Calculated properties

Q: What does r2SCAN, averaged at 300 K give for BaFe₂Se₄ in I4/m?
A: The direction-averaged hole mass is 1.47 m_0.

Task: estimate the r2SCAN+rVV10, averaged at 300 K result for LuCrSe₃ in R3c.
Answer: direction-averaged hole mass 0.53 m_0